Computed values

When an AuSn2(001) slab in C2/c (8.6 Å thick layer) is calculated with HISS, the calculated band gap is 0.00 eV. In experiments on bulk AuSn2 (Pbca), the band gap is 0 eV (a metal, no gap).
We ran rev-vdW-DF2 on Mg substituting for Nb in C15 NbCr2 in Fd-3m (1 in 8) and found that its D(E) averaged from about 0.4 eV below to about 0.4 eV above E_F is 0.927 states/eV per atom.